{"compound": "Ca2Rh5B4", "space_group": "Fmmm", "system": "structure optimized with r2SCAN, axes chosen so that c > b > a", "method": "PBEsol + Boltzmann transport with a constant mean free path", "remark": "the same calculation in r2SCAN missed its lab check", "apparent carrier density from the size of the mean Hall coefficient at 295 K [×10²² cm⁻³]": 1.29, "Hall mobility at 295 K per nm of mean free path [cm²/(V s)]": 2.70}
{"compound": "vanadium aluminium carbide MAX phase", "space_group": "P63/mmc", "system": "r²SCAN geometry", "method": "LAK + Boltzmann transport with a constant mean free path", "remark": "the same calculation in r2SCAN missed its lab check; so anisotropic that a polycrystal's value can lie far from the mean", "apparent carrier density from the size of the mean Hall coefficient at 295 K [×10²² cm⁻³]": 6.01, "Hall mobility at 295 K per nm of mean free path [cm²/(V s)]": 0.899}
{"compound": "BaNi2P2", "space_group": "I4/mmm", "system": "r²SCAN geometry", "method": "LAK + Boltzmann transport with a constant mean free path", "remark": "the same calculation in r2SCAN missed its lab check; so anisotropic that a polycrystal's value can lie far from the mean", "apparent carrier density from the size of the mean Hall coefficient at 295 K [×10²² cm⁻³]": 9.95, "Hall mobility at 295 K per nm of mean free path [cm²/(V s)]": 0.589}
{"compound": "LaMg2Cu9", "space_group": "P63/mmc", "system": "r²SCAN geometry", "method": "r2SCAN + Boltzmann transport with a constant mean free path", "remark": "this method missed its lab check; the bands' parts of the mean Hall coefficient nearly cancel, so unequal scattering could change even its sign", "apparent carrier density from the size of the mean Hall coefficient at 295 K [×10²² cm⁻³]": 5.02, "Hall mobility at 295 K per nm of mean free path [cm²/(V s)]": 0.745}